- Ag2 O7 W2 (space group P$\bar{1}$, triclinic), wavelength: 248, thickness: 2000, diameter: 50, bias: 3, gap: HSE06, bands: semilocal: HSE06, with r²SCAN's spin-orbit correction calculated band gap energy E$_g$ of the photodiode material 2.83 eV
- Au2 S2 Sb1 (space group C2/m, monoclinic): HSE06, with r²SCAN's spin-orbit correction calculated band gap energy E$_g$ of the photodiode material 1.41 eV
- Cs4 In2 S5 (space group P$\bar{1}$, triclinic): HSE06, with r²SCAN's spin-orbit correction calculated band gap energy E$_g$ of the photodiode material 3.28 eV
- In3 Rb1 S5 (space group P2/m, monoclinic): HSE06, with r²SCAN's spin-orbit correction calculated band gap energy E$_g$ of the photodiode material 2.11 eV